First-principles data

DFT (r2SCAN) run on CoFe in P-3m1 finished: DOS near EF (about ±0.4 eV) = 0.460 states/eV per atom, spin polarization near EF = -42.22 %, isotropic shear modulus μ (Hill approximation) = 117.9 GPa, E_VRH = 295.8 GPa, C11 = 374.3 GPa, C12 = 121.0 GPa
hybrid DFT (HSE06) run on PtAu in Pm-3m finished: calculated E_gap = 0.00 eV [experiment: Au0.5Pt0.5 (alloy): band gap 0 eV (metallic, no gap)]
SCAN run on Zr4N5 in I4/m, (001) plane strained biaxially by +1.6% finished: DOS near EF (about ±0.2 eV) = 0.219 states/eV per atom
DFT (PBEsol) run on Nd2FeCoO6 in P4/mmm (remark: doubtful: the cells may be in different spin or electronic states, so their differences needn't come from the stated change) finished: DOS near EF (about ±0.2 eV) = 2.030 states/eV per atom, spin polarization near EF = 55.81 %
PBEsol0 run on Ag2HgSnSTe3 in Cm, (010) plane strained biaxially by +1.6% finished: calculated E_gap = 0.99 eV
DFT (PBEsol) run on Cu2Zn2SSe3 in Cmmm finished: average volume per atom = 16.6 A^3/atom
DFT (r2SCAN) run on Sc2Se2Te in Immm, (001) plane strained biaxially by -1% finished: calculated Eg^dir = 1.493 eV
rev-vdW-DF2 run on Ti2VSSe5 in P3m1 finished: DOS near EF (about ±0.2 eV) = 0.415 states/eV per atom, spin polarization near EF = 28.26 %, largest atomic spin magnetic moment = 1.084 Bohr magnetons
optPBE-vdW run on ordered W1.5Mo1.5Pt in P-4m2, (001) plane strained biaxially by -1.2% finished: average volume per atom = 15.7 A^3/atom
OFR2 run on CaSb2RuO6 in R3, -4.5% uniaxial strain along [0001] finished: DOS near EF (about ±0.2 eV) = 0.404 states/eV per atom, spin polarization near EF = -95.73 %, largest atomic spin magnetic moment = 1.288 Bohr magnetons
MS-PBEl run on AlCl2Br in C2/m finished: calculated E_gap = 5.55 eV
DFT (r2SCAN) run on CrPt5 in Pm, uniaxial strain ε = +1.2% along [010] finished: DOS near EF (about ±0.4 eV) = 1.113 states/eV per atom, largest atomic spin magnetic moment = 3.143 Bohr magnetons
r2SCAN+SOC run on Sc3Zr2N4 in R-3m finished: average volume per atom = 13.2 A^3/atom
DFT (LDA) run on Pd5Ag4 in I4/mmm finished: DOS near EF (about ±0.2 eV) = 0.568 states/eV per atom
hybrid DFT (HSE06) run on BaCaTi2O6 in Pmm2 finished: softest optical mode frequency at q = 0 (negative if unstable) = -48.26 cm⁻¹
DFT (r2SCAN) run on LaBiO4 in C2/c finished: formation energy = -2.20 eV atom⁻¹
DFT (r2SCAN) run on InGaBi2 in I-42d, +3.6% biaxial strain in the (001) plane finished: strain perpendicular to the (001) plane = -4.010 %
DFT (PBEsol) run on Co3Pt4Cu5 in P3m1, uniaxial strain ε = -1.5% along [11-20] finished: calculated E_gap = 0.00 eV
MACE-MPA-0+D3(BJ) (machine-learned potential) run on CH5NO2 in Pc, under 2 GPa pressure finished: average volume per atom = 8.1 A^3/atom
PET-OMat-S (machine-learned potential) run on YbBiO4 in I41/amd (remark: doubtful: the cell is unstable against strain in DFT) finished: C11 = 169.9 GPa, C12 = 51.51 GPa, C13 = 84.16 GPa, C33 = 272.3 GPa, C44 = 37.64 GPa
DFT (PBEsol) run on NbW2Al6 in C222, under 6 GPa pressure finished: DOS near EF (about ±0.2 eV) = 0.748 states/eV per atom
OFR2 run on ZrPt2Se3Te3 in P3m1 (remark: doubtful: it includes the strain energy of another functional's geometry) finished: formation energy = -0.60 eV atom⁻¹
r2SCAN+rVV10 run on Ge2Cu3ZnO6 in P4mm (remark: doubtful) finished: largest atomic spin magnetic moment = 0.263 Bohr magnetons
hybrid DFT (HSE06) run on CaY2O4 in Fd-3m, on the lattice of CaLa2O4 finished: calculated E_gap = 4.96 eV
PET-OMat-S (machine-learned potential) run on ZrMn2Zn3 in P4/mmm, -2% biaxial strain in the (001) plane finished: average volume per atom = 15.3 A^3/atom
vdW-DF3-opt2 run on ZnN in F-43m finished: bulk modulus B = 143 GPa
PBEsol+DMFT run on NbCo4Ti5 in P4/mmm, at 3 GPa finished: largest screened d-shell local moment in the paramagnetic phase = 0.479 Bohr magnetons, highest instantaneous on-site magnetic moment of the d electrons = 1.757 Bohr magnetons, ratio of the quasiparticle effective mass to the band mass = 1.560
DFT (r2SCAN) run on Cs4HClBr2 in P2/m finished: bulk modulus B = 11 GPa
SevenNet-0 (machine-learned potential) run on YAu3B2 in P6/mmm finished: average volume per atom = 16.2 A^3/atom
DFT (PBEsol) run on Co2In3 in P-3m1 finished: DOS near EF (about ±0.2 eV) = 0.940 states/eV per atom, spin polarization near EF = -22.57 %, largest atomic spin magnetic moment = 0.332 Bohr magnetons
SOGGA run on Nb4Cu3 in I4/mmm finished: average volume per atom = 14.9 A^3/atom
DFT (LDA) run on HfSe in P63/mmc finished: average volume per atom = 18.2 A^3/atom